Relaxed structures from a DFT study of interstitial O near the interface of amorphous HfO2 on amorphous InGaZnO4

They can include metastable forms and reference structures, such as a clean host or a free molecule. Learned potentials proposed many of the starting structures, and made any amorphous part.

A periodic cell (Ga40Hf80In40O321Zn40, charge -2), relaxed in HSE06:
521
Lattice="11 11 0 -11 11 0 0 0 26.3517" pbc="T T T"
O 7.929 12.092 0.049
O 6.07 8.411 0.112
O -4.944 8.452 0.095
O -3.096 12.066 0.053
In 1.725 9.324 0.23
O 4.376 5.71 0.329
In -9.293 9.377 0.264
O 4.369 16.781 0.415
O 5.198 11.11 0.458
O -5.849 11.154 0.487
O -7.563 8.343 0.646
O 3.444 8.284 0.598
Ga 0.857 4.305 0.728
Ga 0.877 15.35 0.728
O -0.616 5.573 0.838
In -1.379 2.079 0.947
In -1.449 13.171 0.907
O -0.555 16.643 0.945
Zn 5.227 13.043 1.014
O 0.25 7.928 1.136
Zn -5.781 13.078 1.051
O 0.208 19.032 1.118
O -3.34 9.793 1.516
O 7.683 9.814 1.497
O -3.809 5.447 1.645
Zn -4.022 7.523 1.58
Zn 6.991 7.499 1.625
O -3.795 16.453 1.676
In -6.167 9.615 1.81
In 4.84 9.591 1.781
O 0.765 10.267 1.849
In -1.286 9.56 1.869
O -10.258 10.348 1.889
In 1.884 12.021 1.938
In -1.295 20.513 1.908
O 0.675 2.789 1.961
O 1.837 5.317 2.009
In 3.631 6.592 2.033
In -9.075 12.082 1.998
O 0.817 13.846 1.99
O 1.907 16.37 1.964
Zn -3.708 11.624 2.06
Zn 7.27 11.612 2.073
Ga -1.992 5.511 2.175
O 3.654 13.127 2.223
In 3.64 17.646 2.188
O -2.205 7.443 2.28
O -7.338 13.235 2.309
O -2.183 18.475 2.307
O 6.617 13.44 2.368
O -4.351 13.457 2.351
Ga 0.663 17.759 2.412
Ga 0.699 6.76 2.506
Ga -2.043 16.508 2.458
O -1.787 3.682 2.626
O -1.698 11.821 2.621
O -1.71 14.62 2.607
O 5.276 7.787 2.742
O 9.229 11.896 2.715
O -5.65 7.787 2.76
O 3.21 10.414 2.816
O -7.789 10.488 2.86
Zn 2.99 14.794 2.869
Zn 6.209 15.243 2.866
Zn -4.765 15.251 2.958
Zn 3.115 3.9 3.093
O 2.074 7.783 3.135
O 1.992 18.858 3.053
O 4.593 5.14 3.365
O -5.143 10.876 3.365
O 5.856 10.861 3.386
O 4.533 15.924 3.445
O -0.523 5.921 3.623
Ga -9.368 9.625 3.574
Ga 1.661 9.573 3.596
O -0.404 16.922 3.646
Zn 4.223 11.902 3.728
In 0.067 3.816 3.769
Zn -6.732 11.957 3.805
In 0.151 14.858 3.792
O -0.679 9.249 3.914
Zn -2.816 13.485 3.866
Zn 8.145 13.454 3.865
O -0.726 20.29 3.96
O 1.247 11.536 4.107
O -9.803 11.63 4.137
O -2.911 16.702 4.287
O -3.369 5.953 4.515
In -1.904 7.571 4.489
O 1.936 3.903 4.626
In -0.79 11.35 4.575
In 10.171 11.351 4.634
O 2.054 14.955 4.579
In -1.952 18.598 4.55
In 5.447 7.148 4.668
In -5.241 7.181 4.721
O 7.172 8.561 4.8
Ga 6.813 10.307 4.839
Ga -4.163 10.359 4.8
O -3.727 8.622 4.9
O 3.64 17.844 4.914
O -4.188 14.324 4.994
O 6.749 14.215 5.071
O -0.881 2.661 5.188
O -2.808 11.631 5.19
O -0.736 13.61 5.167
O 8.152 11.588 5.272
O 3.489 6.536 5.362
O -8.965 9.42 5.421
O 3.73 12.578 5.447
O 2.04 9.341 5.456
O -7.239 12.657 5.5
In 3.627 15.855 5.542
Ga -3.612 15.864 5.804
Ga -3.805 4.788 5.871
In 3.199 4.604 6.058
In 2.004 11.521 6.131
In -8.998 11.611 6.121
Zn 5.412 13.085 6.085
Ga 2.979 19.015 6.122
Zn -5.595 13.423 6.22
O -4.699 17.233 6.189
O -5.404 5.631 6.276
Ga 2.873 7.94 6.315
O -4.983 10.989 6.314
O 5.967 10.989 6.355
O -1.201 7.505 6.476
O -0.062 10.728 6.485
O -1.114 18.49 6.482
O -0.056 21.723 6.522
O -6.265 8.44 6.701
O 4.633 8.457 6.755
Zn 0.258 8.796 6.821
Zn 0.357 19.778 6.775
Ga -0.457 3.066 6.948
Ga -0.333 14.018 6.924
Ga -3.268 11.844 7.042
O -6.043 15.138 7.039
Ga 7.704 11.899 7.11
O -2.832 4.897 7.43
Ga -6.141 10.129 7.433
O 0.124 15.732 7.393
O -2.578 15.793 7.365
O 1.803 18.405 7.373
O -0.136 4.793 7.469
Ga 4.811 10.109 7.508
O 0.913 1.925 7.59
Ga -1.433 6.122 7.619
O 1.654 7.503 7.59
O 1.018 12.879 7.614
O 3.318 15.498 7.568
Ga -1.211 17.038 7.562
Zn -5.465 6.95 7.731
Zn 5.566 6.982 7.74
O -7.888 10.652 7.691
O -1.753 13.101 7.728
O 6.426 13.165 7.731
O -1.872 2.148 7.772
O 3.067 10.647 7.79
O -4.424 13.07 7.764
O 2.594 4.363 8.028
O -2.518 10.51 8.067
O 8.458 10.572 8.135
Zn 1.762 16.587 8.079
In -0.624 11.396 8.45
Zn 1.371 5.782 8.493
In 10.404 11.406 8.459
O -3.818 7.262 8.701
O 7.175 7.274 8.783
Ga -6.524 15.322 8.844
O 0.573 20.517 8.843
In -3.259 3.421 8.922
O 0.49 9.578 8.863
In -3.131 14.354 8.897
Zn 2.015 2.705 9
O -5.289 10.339 9.023
O 5.72 10.366 9.066
O 4.476 6.224 9.186
Zn 2.043 13.158 9.182
In -3.504 9.188 9.279
In 7.554 9.176 9.315
Ga -8.65 10.014 9.267
Ga 4.178 15.51 9.278
O 4.488 17.433 9.264
O -0.739 17.626 9.316
O -0.819 6.697 9.369
Ga 2.297 9.87 9.351
Zn -5.445 12.308 9.45
Zn 5.475 12.344 9.461
O -6.978 13.605 9.477
O 3.923 13.644 9.563
O 3.676 8.807 9.978
O -7.417 8.887 10.025
O -4.76 15.396 9.956
O 6.054 15.471 10.017
Ga -0.109 19.29 10.05
Ga -0.203 8.398 10.12
O 2.403 16.356 10.116
O -8.905 11.445 10.31
O 2.17 11.381 10.35
O -3.777 12.874 10.323
O 7.129 12.952 10.312
O 2.055 5.71 10.369
O -0.9 11.919 10.431
O 10.037 11.918 10.418
In 6.361 6.479 10.533
Ga 3.249 7.067 10.516
Ga 3.127 18.119 10.548
O -2.1 3.976 10.623
In -4.719 6.594 10.556
O -1.912 14.907 10.567
O -1.717 19.976 10.621
O -1.83 9.08 10.656
O 1.356 2.844 10.842
Ga -1.453 5.691 10.813
Ga -1.354 16.643 10.766
O 1.383 13.694 10.97
O 1.339 8.192 11.067
O -4.584 8.75 11.105
O 6.5 8.759 11.135
Ga -6.148 9.82 11.12
Ga 4.919 9.796 11.1
O 1.361 18.852 11.078
O -6.006 11.635 11.296
O 5.043 11.62 11.332
In -2.639 11.602 11.416
In 8.275 11.665 11.384
In -7.677 12.843 11.428
Zn -10.39 11.607 11.537
O -2.889 6.452 11.643
Zn 0.644 11.602 11.589
In 3.395 12.801 11.59
Ga 1.711 15.36 11.637
O -2.802 17.369 11.624
Ga 1.668 4.443 11.681
Zn -4.242 14.277 11.671
Zn 6.758 14.378 11.697
O 4.625 6.687 11.84
O -6.491 6.713 11.881
O 0.014 16.178 11.91
O -0.135 5.156 11.964
O 3.465 3.898 12.113
O 3.506 14.883 12.151
In -1.199 3.25 12.483
In -1.162 14.221 12.456
In -2.43 19.423 12.538
In -2.464 8.457 12.595
O 0.181 9.995 12.633
O 0.295 20.957 12.584
Ga 4.473 5.165 12.842
O -6.826 9.389 12.802
O 4.211 9.361 12.773
Ga 1.006 8.377 12.941
O -3.053 13.152 12.917
O 7.908 13.17 12.909
Ga 4.442 16.209 12.901
O 8.105 10.503 13.036
Ga 1.036 19.323 12.954
O -2.991 10.499 13.08
O -4.812 15.476 13.13
O -0.218 1.599 13.175
O -0.21 12.599 13.236
O 6.17 15.528 13.176
O -0.652 7.497 13.344
O -8.357 12.072 13.273
O 1.951 6.735 13.428
O 2.663 12.013 13.36
O -0.618 18.471 13.352
Zn 5.527 8.214 13.461
Zn -5.507 8.269 13.499
O 2.004 17.716 13.46
O 1.18 3.959 13.592
O 1.224 14.934 13.606
Zn -3.282 5.804 13.739
Zn -3.238 16.762 13.673
O 7.231 7.601 13.832
O -3.812 7.638 13.88
Zn 10.27 10.745 13.942
O -1.654 4.611 14.032
Zn -0.727 10.767 14.039
O -1.591 15.594 13.988
Hf 0.185 5.751 14.118
Zn 3.295 10.307 14.147
Zn -7.777 10.374 14.113
Hf 0.235 16.724 14.117
Hf 1.448 2.148 14.432
Hf 1.448 13.14 14.471
Hf 7.431 11.982 14.645
O 4.25 5.528 14.662
O 1.835 8.881 14.732
Hf -3.574 11.985 14.651
O 4.243 16.524 14.725
O 1.83 19.867 14.754
O -5.33 13.274 15.095
O 5.666 13.269 15.103
Hf 2.966 7.151 15.223
O -6.29 8.215 15.346
O 4.708 8.204 15.309
Hf 2.979 18.162 15.268
O -2.037 10.909 15.444
O 8.981 10.911 15.397
Hf 5.651 15.248 15.421
Hf -5.343 15.255 15.386
O -10.319 11.342 15.5
O 0.681 11.336 15.547
O -3.657 16.191 15.644
O -3.682 5.217 15.712
O -4.917 10.846 15.738
O 6.098 10.839 15.726
O -2.536 13.376 15.735
O 8.449 13.374 15.724
O 1.637 5.688 15.808
O -8.111 13.638 15.832
O 1.653 16.677 15.833
O 0.118 2.817 15.922
O -0.809 6.036 15.918
O 2.9 13.626 15.863
O -0.789 17.023 15.903
O -7.663 10.764 16.031
O 0.135 13.807 15.954
O 3.372 10.73 16.06
Hf -1.82 4.288 16.202
Hf -1.816 15.293 16.186
Hf -6.478 12.271 16.522
Hf 4.528 12.267 16.541
Hf -0.971 1.182 16.567
Hf -0.978 12.187 16.604
Hf 1.326 9.745 16.714
Hf -9.683 9.755 16.701
Hf -5.153 9.046 16.778
Hf 5.827 9.04 16.759
O -3.471 8.071 16.939
O 7.508 8.06 16.931
O 2.408 7.869 17.116
O -0.187 8.281 17.133
O 2.404 18.871 17.142
O -0.193 19.27 17.13
O -5.61 15.309 17.327
Hf 0.601 6.427 17.432
O 5.369 15.29 17.354
Hf 0.601 17.422 17.438
Hf 1.763 3.363 17.458
Hf 1.77 14.364 17.483
O -0.119 4.352 17.648
O -0.116 15.354 17.656
O -0.519 10.619 17.836
O 10.496 10.618 17.8
O -5.892 7.422 17.923
O 5.095 7.424 17.913
O -2.692 4.622 17.972
O -5.151 12.483 18.04
O 5.862 12.487 18.05
O -2.691 15.641 17.952
Hf -1.949 8.776 18.14
Hf -1.954 19.767 18.127
Hf -4.247 6.116 18.158
O -7.527 13.299 18.249
Hf -4.25 17.124 18.154
O -1.66 1.981 18.293
O -8.728 10.277 18.339
O -1.664 12.988 18.325
O 3.476 13.285 18.272
O 2.264 10.279 18.352
O 2.101 5.161 18.534
O -5.894 9.935 18.514
O 5.109 9.938 18.507
O 1.037 1.987 18.631
O -3.038 10.415 18.577
O 7.97 10.414 18.555
O 2.105 16.16 18.554
O 1.036 12.998 18.665
Hf -7.451 8.517 19.012
Hf 3.55 8.516 19.007
Hf -5.78 14.225 19.139
O -2.866 7.199 19.201
Hf 5.226 14.225 19.168
O -2.864 18.199 19.195
Hf -1.165 3.768 19.298
O -0.404 6.156 19.311
Hf -1.162 14.782 19.305
O -0.406 17.145 19.322
Hf 9.685 11.409 19.633
O -5.152 5.302 19.704
O 1.674 7.788 19.681
Hf -4.685 11.264 19.748
Hf 6.324 11.262 19.74
Hf -1.323 11.418 19.662
Hf -8.444 11.853 19.671
Hf 2.567 11.857 19.687
O -5.16 16.307 19.692
O 1.671 18.785 19.688
O -1.008 20 19.95
O -1.013 8.992 19.973
O -4.166 13.508 20.169
O 6.849 13.527 20.186
Hf 1.381 5.777 20.356
O -6.448 12.281 20.361
O 4.571 12.288 20.373
Hf 1.386 16.785 20.373
O -2.351 4.776 20.53
O -2.368 15.772 20.527
O 4.269 7.61 20.648
O -7.999 9.937 20.608
O 3.007 9.938 20.61
O -10.461 11.179 20.598
O 0.535 11.186 20.618
O -1.269 2.189 20.733
O 0.423 4.046 20.717
O -6.739 7.607 20.657
O 0.426 15.05 20.723
O -1.289 13.208 20.772
O -6.827 14.837 20.773
O 4.177 14.845 20.8
Hf -1.738 6.682 20.905
O -2.891 11.188 20.933
O 8.117 11.175 20.915
Hf -1.734 17.674 20.905
Hf 0.804 9.136 21.034
Hf 0.803 20.136 21.03
O -5.003 9.932 21.439
O 6.002 9.925 21.429
O -8.729 13.01 21.374
O 2.287 13.014 21.385
Hf 4.679 5.727 21.578
Hf 4.67 16.741 21.601
O 0.165 7.037 21.734
Hf -3.467 14.543 21.74
O 0.164 18.042 21.739
Hf -3.463 3.578 21.753
O -3.067 18.832 21.848
Hf 0.384 2.243 21.878
O -3.062 7.835 21.869
Hf 0.397 13.249 21.877
O 2.551 5.942 21.96
O 2.545 16.947 21.986
Hf 4.199 9.238 22.239
O -4.491 5.236 22.285
Hf -6.811 9.248 22.253
Hf -6.873 13.336 22.303
Hf 4.139 13.348 22.328
O -4.476 16.215 22.265
Hf -3.083 9.786 22.394
Hf 7.912 9.778 22.38
O 2.088 8.697 22.592
O -0.91 9.571 22.569
O 2.08 19.706 22.596
O -0.918 20.557 22.554
O -2.055 5.616 22.848
O -6.953 11.25 22.841
O 4.061 11.241 22.83
O -2.028 16.634 22.839
O -4.841 13.432 22.878
O 6.179 13.454 22.898
O -5.908 7.418 23.083
O 5.103 7.387 23.062
O -2.236 2.867 23.205
O 4.156 4.293 23.184
O 4.15 15.301 23.216
O -2.301 13.907 23.265
O 0.606 0.816 23.45
Hf 1.539 6.97 23.432
O 0.426 3.398 23.523
O 0.614 11.83 23.453
O 0.4 14.397 23.527
Hf -3.72 17.722 23.541
Hf 1.527 17.986 23.454
Hf -3.74 6.742 23.568
O -2.475 11.113 24.018
O 8.522 11.106 24.005
O -3.73 8.78 24.109
O 7.248 8.763 24.097
Hf -1.294 4.419 24.325
O -7.742 13.136 24.288
O 3.256 13.111 24.286
Hf -0.589 10.43 24.376
Hf -1.312 15.427 24.353
Hf -0.59 21.39 24.369
O -7.029 9.303 24.488
O 4.008 9.28 24.464
O 0.104 6.029 24.575
O -4.87 11.315 24.59
O 6.139 11.332 24.579
Hf -3.703 13.015 24.594
Hf 7.37 12.984 24.55
O 0.102 17.028 24.598
O 2.974 6.358 24.653
O 2.959 17.377 24.685
O -5.109 5.888 24.881
O 0.627 8.635 24.886
Hf -6.866 11.267 24.882
Hf 4.138 11.251 24.859
O -5.064 16.856 24.856
O 0.631 19.633 24.897
Hf 1.198 2.045 25.009
Hf 1.207 13.075 25.008
Hf 3.982 4.333 25.144
O -2.489 6.41 25.237
Hf 3.989 15.399 25.181
O -2.476 17.324 25.233
Hf 4.617 7.426 25.255
Hf -6.419 7.465 25.312
O -2.818 3.669 25.48
O -2.772 14.614 25.6
O -5.456 14.07 25.729
Hf -3.69 10.037 25.785
Hf 7.298 10.027 25.778
O 5.522 14.125 25.777
O -0.188 0.754 25.911
O -0.294 3.297 25.92
Hf -0.817 7.273 25.867
O -1.663 9.259 25.909
O -0.19 11.818 25.918
O -0.264 14.354 25.937
Hf -0.834 18.256 25.891
O -1.701 20.221 25.858
O 2.231 3.695 25.992
O 2.251 14.714 25.986
O -8.61 11.422 26.135
O 2.393 11.372 26.109
Zn -4.19 4.813 26.223
Zn -4.125 15.86 26.246
